DFT results

Compound; Case; Method; Remark; Mean H-N ICOHP (added H bonded to 1 N) [eV]; Mean H-N bond order ICOBI (added H bonded to 1 N)
initially clean AlN(10-10) with 4.3 adsorbed HBr molecules per nm²; cell area 0.93 nm²; r²SCAN+rVV10; from a provisional projection; -8.49; 0.82
restructured a-Si₃N₄ with NH₂ and NH groups after adsorption of 3.4 HCl molecules per nm²; cell area 1.16 nm²; r²SCAN+rVV10; "a rebuilt layer, which a real surface needn't reach; from a provisional projection; one patch of a glass that a learned potential made"; -8.80; 0.81
GaN(0001) with every outermost Ga singly capped (OH:H₂O = 3:1), after adsorptive uptake of 7.6 HCl nm⁻²; cell area 1.05 nm²; r²SCAN+rVV10; "a rebuilt layer, which a real surface needn't reach; from a provisional projection; the polar slab has an unscreened field; the starting surface has a lower form"; -9.43; 0.86